First-principles data

With rev-vdW-DF2, we obtain for Ru(Me-amd)(CO)2 adsorbed on Ru(10-11) (Me-amd: N,N'-dimethylacetamidinate) a shortest bond from adsorbate Ru to surface Ru of 2.59 Å, a shortest adsorbate-to-substrate N–Ru bond distance of 2.04 Å, a shortest adsorbate-to-substrate C–Ru bond distance of 2.01 Å, a length of the Ru–N bond in the adsorbed state of 2.12 Å, a longest intra-adsorbate C-N bond length of 1.48 Å and a C-C bond length of the adsorbed species of 1.51 Å.